Computed values

DFT-HSE06 run on zinc-blende GaAs in F-43m, vacancy of As, charge +2, spin 1/2, about C3v symmetry, nucleus: Ga with 4 As at 2.45 to 2.48 Å, 3.82 Å from the atom with the most spin, mean of 3 alike (remark: this charge is never the stable one) finished: spin-up minus spin-down electron count in the atom's Voronoi cell = 0.007 electrons, atomic s spin population ρs (PAW sphere) = 0.001 electrons, p-projected spin magnetization within the atom's PAW sphere = 0.003 electrons, atomic d spin population ρd (PAW sphere) = 0.001 electrons
transition-state theory on optB88-vdW//r²SCAN+rVV10 run on clean Ru(0001) surface, reaction [C2H5S]* + HfCl4 → Cl* + [C2H5S]HfCl3 at a full inhibitor layer of diethyl sulfide (bound by Et2S → C2H5S* + C2H5*; 2.5 per nm²), A = 1.57 nm², P = 10 Pa (remark: not checked against measurements; from a constrained structure, not a true saddle; the products lie above the transition state; the separated products may be too high; with estimated vibrations) finished: log10 of the net turnover frequency in s⁻¹ at 150 °C, neglecting competing reactions = -10.0, log10 of the net turnover frequency in s⁻¹ at 250 °C, neglecting competing reactions = -5.0, log10 of the net turnover frequency in s⁻¹ at 350 °C, neglecting competing reactions = -3.3
LAK on r²SCAN geometries run on Si:Sn (Fd-3m, 3.12 at.% substitutional, N_Sn = 1.5×10²¹ cm⁻³), non-SOC calculation, ordered array of neutral impurities, host at its undoped r2SCAN lattice constants (remark: the same calculation in HSE06 missed its lab check) finished: theoretical ΔEg on doping (host-like band edges) = -0.076 eV
transition-state theory on ωB97M-V//r²SCAN+rVV10 run on amorphous HfO2 with 6.7 OH per nm², reaction O-H* + Hf(NMe2)4 → O-Hf(NMe2)3* + HNMe2 (Hf(NMe2)4 = tetrakis(dimethylamido)hafnium) at a full inhibitor layer of (dimethylamino)trimethylsilane (bound by SiMe3(NMe2) + H* → SiC3H9* + C2H7N; 2.5 per nm²), 1.19 nm² cell, gas at 10 Pa (remark: not checked against measurements; one patch of a glass that a learned potential made; the top may be a constrained point on the way into the layer; with estimated vibrations) finished: Ea(from adsorbed state, 250 °C) in the Arrhenius rate law = 1.67 eV, log10 of the forward rate constant from the adsorbed state (s⁻¹) at 250 °C = -6.3, log10 of the reaction probability at 250 °C = -15.8